Calculated properties

| formula | symmetry | system | method | remark | result |
|---|---|---|---|---|---|
| double perovskite MgLa2RhO6 | - | (010) surface, slab thickness = 11.2 Å | r2SCAN meta-GGA | - | conduction band minimum below the vacuum level 5.1 eV |
| SnPt2S6 | C2/m | - | r2SCAN+D3(BJ) | - | unit-cell edge length a 11.34 Å; b-axis length 3.578 Å; c-axis length 9.907 Å; crystal density 6.317 g/cm³; mean nearest-neighbor separation 2.403 Å; conventional unit-cell parameter β 113.5 degrees |
| W4Ir5Zn | P4/mmm, #123 | (110) surface, slab thickness = 7.8 Å | DFT (PBEsol) | - | near-Fermi-level density of states (DOS, window half-width ≈ 0.2 eV) 0.849 states/eV per atom |
| Li6NCl3 | P-3m1, #164 | Se_Cl center (site 1 of 2), 1 of 12 replaced | DFT (PBEsol) | doubtful: the moment doesn't fit the electron count, so bands are partly filled on this k-mesh | net spin magnetization integrated over the cell 0.556 μ_B; maximum local spin moment 0.105 μ_B |
| PtAu3 | P-6m2, #187 | (11-20) surface, slab thickness = 8.4 Å | SCAN+rVV10 | doubtful: it includes the strain energy of another functional's geometry | surface energy γ 1.5 J m⁻² |
| Ga3Al2N2P3 | I-4m2 | - | DFT (PBEsol) | without LO-TO splitting | maximum zone-center phonon frequency (no LO-TO splitting) 545 cm⁻¹ |
| Ge2SnTe4 | C2/m, #12 | - | HSE06 hybrid DFT | - | near-Fermi-level density of states (DOS, window half-width ≈ 0.2 eV) 0.340 states/eV per atom |
| C14 Laves phase UNi2 | - | - | DFT-LDA | - | near-Fermi-level density of states (DOS, window half-width ≈ 0.4 eV) 1.861 states/eV per atom; spin polarisation in the vicinity of the Fermi level 20.13 %; maximum local spin moment 0.943 μ_B |
| Zr3GaC2 | P6_3/mmc, #194 | neutral Zr_i center, 36 atoms per supercell, pure elements as reference | HSE06 hybrid DFT | doubtful: it includes the strain energy of another functional's geometry | formation energy 1.0 eV |
| W2NiP3 | C2/m, #12 | (100) surface, slab thickness = 12.1 Å | HSE06 hybrid DFT | - | near-Fermi-level density of states (DOS, window half-width ≈ 0.2 eV) 0.391 states/eV per atom |
| InGeI3 | Cmcm, #63 | (110) surface, slab thickness = 16.5 Å | vdW-DF3-opt1 | doubtful: the cells may differ in a second way, such as a distortion that only some of them made, so their differences needn't come from the stated change | conduction band minimum below the vacuum level 4.0 eV |
| In3AlN3As | P3m1 | Sn substituting for As, 1 in 4 | AM05 | doubtful: it includes the strain energy of another functional's geometry | substitutional energy 1.8 eV |
| Ba7Bi3O2 | I4/mmm | W substituting for Bi (9-fold site), 1 in 6 | BEEF-vdW | doubtful: it includes the strain energy of another functional's geometry | substitutional energy 7.0 eV |
| Ag3ZnAl6 | P-3m1, #164 | - | PET-OMAD-S (machine-learned potential) | doubtful: the cell is unstable against strain in DFT | single-crystal elastic constant C44 18.72 GPa; Poisson's ratio (Hill) 0.375; v_L (polycrystal) 4.785 km/s; shear sound speed (polycrystalline) 2.143 km/s; elastic-constant Debye temperature T_D 285.4 K |
| Ca2MgCu4Si3 | P-4m2, #115 | Bi_Si center (4-fold site), 1 of 12 replaced | PET-MAD-S 1.6 (machine-learned potential) | - | substitutional energy 0.2 eV |
| MgPb4Se5 | C2/m | - | DFT (PBEsol) | - | m_e* 0.19 m0 |